CsRbAg2S6 in C2 was studied in PBEsol, where its electron band mass equals 0.42 m_0. CdSn2O2Br2 in C2/m was studied in rVV10, where its electron band mass equals 0.43 m_0. The point defect Pd_Rh^0 in Y5Rh2Pd in Fmmm (supercell of 32 atoms) was studied in r2SCAN+rVV10, where its density of states within about 0.4 eV of the Fermi energy equals 0.811 states/eV per atom. Within PBEsol+D3(BJ), a sheet of InGa5Te4S2 in Cm (1 layer) (remark: doubtful) is found to have an E_vac − E_CBM of 3.69 eV.